When an O vacancy near the interface of SiO2 on GaN(1-100) (5.4 Å into the amorphous SiO2 from interface 1, at a site bonded to 2 Si) is calculated with r²SCAN (remark: one site in one model; shallow levels aren't counted), the stable charge state at the VBM of GaN is 2 e and the stable charge q at the GaN conduction-band edge Fermi level position is 0.00 e.
When an N vacancy near the interface of pseudomorphic Al0.5Ga0.5N on GaN(0001) (6.1 Å into the Al0.5Ga0.5N from interface 1, the Ga face, (0001), of GaN against Al0.5Ga0.5N, at a site bonded to 2 Al + 2 Ga) is calculated with HSE (remark: one site in one model; shallow levels aren't counted), the stable charge state at the VBM of GaN is 3 e and the stable charge q at the GaN conduction-band edge Fermi level position is 1 e.
We ran HISS on an N vacancy with added F near the interface of Al2SiO5 on GaN(0001) (0.8 Å into the GaN from interface 2, the N face, (000-1), of GaN against Al2SiO5) (remark: one site in one model; shallow levels aren't counted; includes a wider rearrangement of the stack; its depth differs with its charge) and found that its stable charge state at the VBM of GaN is 2 e and its stable charge q at the GaN conduction-band edge Fermi level position is 0.00 e.